When PuAgLiS3 (P2_1/m, no. 11) is calculated with DFT-r2SCAN, the volume is 21.2 Å³/atom.
We ran DFT-r2SCAN on Sn2CoSc6 (P-62m, no. 189) and found that its volume is 21.9 Å³/atom.